Nb<sub>2</sub>FeIr in P4/mmm | PBEsol | electronic density of states near the Fermi level (within about 0.2 eV): 1.151 states/eV per atom | mean carrier speed at the Fermi energy: 3.996 10⁵ m/s | spin polarization ratio near the Fermi energy: -24.73 % | isotropic shear modulus μ (Hill approximation): 53.82 GPa | E<sub>VRH</sub>: 149.9 GPa | C11: 266.1 GPa
La4As2SSe2 in C2/m | PBEsol | electronic density of states near the Fermi level (within about 0.2 eV): 0.385 states/eV per atom
Co<sub>2</sub>Zn<sub>2</sub>CdSn in Amm2 | r2SCAN | electronic density of states near the Fermi level (within about 0.2 eV): 0.491 states/eV per atom
RuCuPtAl in F-43m | PBEsol (remark: doubtful) | electronic density of states near the Fermi level (within about 0.2 eV): 1.202 states/eV per atom | maximum local spin moment: 0.426 μ_B
PbGe3Se6 in Pm, +6.75% shear strain between [100] and [010] | r2SCAN+rVV10 | electronic density of states near the Fermi level (within about 0.2 eV): 0.306 states/eV per atom | shearing stress (τ): 1.570 GPa
alpha-Fe, -2.4% strain along [111], no Poisson relaxation | MVS | electronic density of states near the Fermi level (within about 0.2 eV): 0.607 states/eV per atom | mean carrier speed at the Fermi energy: 5.057 10⁵ m/s | spin polarization ratio near the Fermi energy: -62.61 % | maximum local spin moment: 2.641 μ_B; vs lab value: unstrained Fe (Im-3m): ordered moment 2.2 μB (for Fe, polarized neutron diffraction)
CoAl<sub>2</sub> in I4/mmm | SCAN (remark: doubtful: a missing or small moment may come from starting with too little spin, or none) | electronic density of states near the Fermi level (within about 0.2 eV): 0.503 states/eV per atom | mean carrier speed at the Fermi energy: 3.113 10⁵ m/s
CaPtGa<sub>6</sub> in P4/mmm | OFR2 | electronic density of states near the Fermi level (within about 0.2 eV): 0.280 states/eV per atom
Zr<sub>3</sub>B<sub>4</sub> in Immm | SOGGA11 | electronic density of states near the Fermi level (within about 0.2 eV): 0.493 states/eV per atom
FePt<sub>2</sub>Ga in I4/mmm, -2% uniaxial strain parallel to [001] | WC | electronic density of states near the Fermi level (within about 0.2 eV): 0.796 states/eV per atom | mean carrier speed at the Fermi energy: 3.022 10⁵ m/s | spin polarization ratio near the Fermi energy: -71.15 % | maximum local spin moment: 2.833 μ_B | strain energy: 3.286 meV per atom | uniaxial normal stress (compression negative): -3.169 GPa
Ti<sub>3</sub>Pd<sub>5</sub> in P4/mmm, 15 GPa | vdW-DF3-opt1 | electronic density of states near the Fermi level (within about 0.2 eV): 0.630 states/eV per atom
eta-AuSn<sub>4</sub> in Ccce | optB88-vdW (remark: doubtful: the k-mesh, or the interpolation on it, may be too coarse) | electronic density of states near the Fermi level (within about 0.2 eV): 0.497 states/eV per atom
Co2AlSi2 in P-3m1, +2.25% shear strain between [1-100] and [11-20] | MS-B86bl | electronic density of states near the Fermi level (within about 0.2 eV): 0.290 states/eV per atom
Mn<sub>3</sub>AlTe<sub>6</sub> in Pm | PBEsol (remark: doubtful: the average over energy may be far from the value at the Fermi level itself, and can even change the other way) | electronic density of states near the Fermi level (within about 0.2 eV): 0.500 states/eV per atom
IrCu3Al3 in R3m | vdW-DF | electronic density of states near the Fermi level (within about 0.2 eV): 0.352 states/eV per atom
In<sub>2</sub>GaS in Cmcm | r2SCAN | electronic density of states near the Fermi level (within about 0.2 eV): 0.352 states/eV per atom